| formula | space group | case | functional | remark | result |
|---|---|---|---|---|---|
| HgCdZn2Te4 | Cm | - | PET-OMat-S (machine-learned potential) | without LO-TO splitting | maximum zone-center phonon frequency (no LO-TO splitting) 166 cm⁻¹ |
| Pd2ThSi2 | I4/mmm | +0.8% isotropic strain within the (001) plane | PBEsol | - | cell volume per atom 17.6 Å3/atom |
| Mg4Sb2BrCl | P2/m | - | PBE | doubtful: the cells may differ in a second way, such as a distortion that only some of them made, so their differences needn't come from the stated change | density 2.946 g cm⁻³; ⟨dNN⟩ 2.545 Å; lattice constant a 7.774 Å; b-axis lattice constant 4.492 Å; unit-cell parameter c 7.799 Å; conventional unit-cell parameter β 109.3 ° |
| Al2Nb3Ti3C4 | P-3m1 | +1% isotropic strain within the (0001) plane | PBE | - | density of states within about 0.4 eV of the Fermi energy 0.328 states/eV per atom |
| Ni2CoMo | F-43m | - | PBE | - | density of states within about 0.2 eV of the Fermi energy 1.078 states/eV per atom; ⟨vF⟩ 1.874 10⁵ m/s; spin polarization around the Fermi energy 23.90 %; largest atomic spin magnetic moment 0.650 μ_B |
| Au2BiSbS4 | Cc | +0.5% uniaxial strain along [001] | PBE | - | lattice constant a 18.80 Å; b-axis lattice constant 4.213 Å; unit-cell parameter c 14.32 Å; density 5.200 g cm⁻³; ⟨dNN⟩ 2.395 Å; shortest Bi–X distance (X in the first shell) 2.540 Å |
| Pd2BaAs2 | P4/mmm | - | SevenNet-l3i5 (machine-learned potential) | - | enthalpy of formation -0.78 eV atom⁻¹ |
| Ti2TaHfO8 | Cmmm | - | PBEsol | - | enthalpy of formation -3.09 eV atom⁻¹ |
| L21 InCo2Fe | - | P = 6 GPa | PBEsol | - | lowest zone-center optical phonon frequency (negative if imaginary) 193.1 cm⁻¹ |
| WP2 | Pa-3 | - | r²SCAN+rVV10 | - | density of states within about 0.4 eV of the Fermi energy 1.228 states/eV per atom |
| GeSb2Se4 | - | ultrathin sheet, under an in-plane biaxial strain of +0.75% | rev-vdW-DF2 | doubtful | valence band maximum below the vacuum level 5.13 eV |
| HgPbSSe | Pmm2 | - | PBE+D3 | - | calculated bandgap 0.00 eV |
| paraelectric CsH2PO4 | - | uniaxial [001] strain of -4.5% | HSE06 | - | calculated minimum direct energy gap 7.301 eV |
| GeSi3O8 | C2 | +0.8% uniaxial strain along [010] | MACE-MPA-0 (machine-learned potential) | - | energy difference ΔE with respect to the unstrained lattice 0.152 meV per atom; uniaxial stress (+ tensile, − compressive) 0.389 GPa |
| SnGeSiN4 | Pm | applied [010]–[001] shear of +1.8% | PBE | - | calculated bandgap 1.51 eV |
| gamma-P3N5 | - | +2.4% isotropic strain within the (001) plane | revTPSS | - | hole effective mass mh* harmonically averaged over directions 0.948 mₑ |